pristine monoclinic HfO2(-111), Cl atom (bonded to Hf of the surface) of the adsorbed product of the step TiCl3* → TiCl2* + Cl* (earlier: TiCl4 dissociates at its bond to Cl), at a coverage of 0.76/nm² | r2SCAN ΔSCF on r2SCAN+rVV10 geometries (remark: not checked against measurements; the product may have lower forms) | Cl 2p3/2 binding energy shift relative to Cl bonded to Ti in gas-phase TiCl4 -2.67 eV | initial-state contribution to the Cl 2p3/2 core-level shift relative to Cl bonded to Ti in gas-phase TiCl4 -1.61 eV | Cl 2p3/2 BE shift due to final-state effects, referenced to Cl bound to Ti in TiCl4 vapor -1.06 eV
RuSi (ruthenium monosilicide) (Pm-3m, No. 221), Ir dopant on a Ru site | r2SCAN | net Bader charge of iridium -1.32 e | local magnetic moment on Ir 0 μ_B | relaxation volume ΔV_rel 1.7 Å^3 | d_min(Ir-Si) 2.56 Å | d_min(Ir-Ru) 2.90 Å
[TiOF3(OH)]²⁻(aq) + H⁺(aq) + e⁻ ⇌ [TiF3(OH)2]²⁻(aq) | PBE0-D3(BJ)/SMD//B3LYP-D4 with 12 explicit outer waters (remark: the method's mean absolute error on like measurements is 0.19 V) | standard electrode potential relative to the standard hydrogen electrode (SHE) -0.63 V
amorphous 3:1:2 indium-gallium-zinc oxide, H atom (neighbours In at 1.90 Å (which has 5 O), In at 1.95 Å (5 O); nearest O at 2.47 and 2.50 Å) at interstitial H (charge -1; as H on metal; nearest metals In at 1.9 Å, In at 2.0 Å, Zn at 2.3 Å, Zn at 2.8 Å and In at 3.2 Å) | r2SCAN (remark: such values missed their lab check, which had only other elements; a learned potential made the glass; usually not the lowest form at this charge; the sign means little, as η is near 1) | electric quadrupole coupling constant C_Q of the ²H nucleus -0.035 MHz | quadrupolar asymmetry parameter η_Q 0.92
GaSb (F-43m) with C on 6.25% of the Ga sites (1.1×10²¹ cm⁻³), periodic array of neutral dopants, at the undoped r2SCAN+rVV10 lattice, no spin-orbit coupling | r2SCAN (remark: not checked against measurements; its carriers are neither clearly free nor bound) | ΔE_V on doping (host-core aligned) -0.071 eV | unfolded spectral weight of the valence band maximum 93 % | percentage contribution of carbon to the valence band maximum (VBM) 1.4 %
Mo (molybdenum) (Im-3m, No. 229), randomly distributed Sb_Mo substitutional defects, defect-to-lattice-site ratio 12.0:100 | PBEsol | typical nearest-neighbour Sb–Sb separation 3.13 Å | typical distance d(Sb–Mo) to the closest Mo atom 2.72 Å | typical nearest-neighbour Mo–Mo separation 2.65 Å
IrF6 adsorbed on (110)-oriented, Al/Ir-terminated IrAl after prior adsorption of 7.8 H atoms per nm², lateral cell area: 1.02 nm² | rev-vdW-DF2 (remark: the layer rearranges into a higher form than its reference, and a lower one may exist; an adsorbed state may be short-lived) | d_min(Ir_ads-Ir_surf) 2.71 Å | shortest F-Al distance (adsorbate F, surface Al) 1.74 Å | max. Ir-F bond length (adsorbate) 2.29 Å
interstitial H defect in the near-interface region of a HfO2/SiO2/Si0.5Ge0.5(001) stack with the Si0.5Ge0.5 strained to match Si, depth 1.3 Å into a-SiO2 above interface 1, the upper Si0.5Ge0.5(001) face, Si coordination 1 at charge +1 and 1 at charge -1 | HSE06 (remark: one site in one model; a metastable level; its rebonding leaves an atom further out short of a bond; not converged with the cell's size; this method missed its lab check) | E(+1/0) − E_V, with E_V of Si0.5Ge0.5 0.09 eV | E_CBM(Si0.5Ge0.5) − ε(+1/0) 0.65 eV | E(+1/0) − E_V, with E_V of amorphous SiO2 4.48 eV | energy from the +1/0 transition level up to the amorphous SiO2 CBM 2.99 eV | E(+1/0) − E_V, with E_V of amorphous HfO2 3.80 eV | energy from the +1/0 transition level up to the amorphous HfO2 CBM 1.76 eV
gas-phase ligand exchange Pt(acac)2 + AlI3 → Pt(acac)I + Al(acac)I2, acac: acetylacetonate | ωB97M-V//ωB97X-D3(BJ) (remark: not checked against measurements) | enthalpy change from reactants to products at 298 K -68.9 kJ mol⁻¹ | reaction free energy ΔG at 100 °C and 1 bar -85.0 kJ mol⁻¹ | reaction free energy ΔG at 200 °C and 1 bar -89.3 kJ mol⁻¹ | reaction free energy ΔG at 300 °C and 1 bar -93.6 kJ mol⁻¹ | reaction free energy ΔG at 400 °C and 1 bar -97.9 kJ mol⁻¹
oxidation of the Si-Si bond in the silicon cluster model SiF3-SiH2SiH3 by H2O2 in aqueous solution, 3 extra explicit H2O, [etchant] = 1 M, multistep oxidation pathway | DLPNO-CCSD(T)/CBS//B3LYP-D4 plus ωB97M-V/SMD solvation (remark: this method missed its lab check; the change with temperature is unreliable) | log10 of the per-bond transition state theory rate in s⁻¹ at 80 °C in 1 M etchant 2.2
the reaction Rh(acac)3* + H* → Rh(acac)2* + Hacac* on Rh(211) precovered with 10.1 H per nm², 1.78 nm² cell, Hacac: acetylacetone (enol), acac: acetylacetonate | RPBE//rev-vdW-DF2 (remark: the barrier may be too low, as DFT didn't follow the whole path; a lower path may have been missed; only an estimate, as no saddle converged) | energy barrier measured from the isolated adsorbed reactants 1.74 eV
clean InP(110), reaction Ga(C2H5)3(g) → Ga(C2H5)2* + C2H5* (dissociative adsorption; Ga(C2H5)2 goes to the P atom and C2H5 to the In atom) at two top atoms that face each other across a trough (bare In and bare P), 1.47 nm² cell | transition-state theory on HSE06-D3(BJ)//r2SCAN+rVV10 (remark: r2SCAN+rVV10 missed its lab check on barriers) | log10(k/s⁻¹) from the adsorbed state at 400 °C 12.2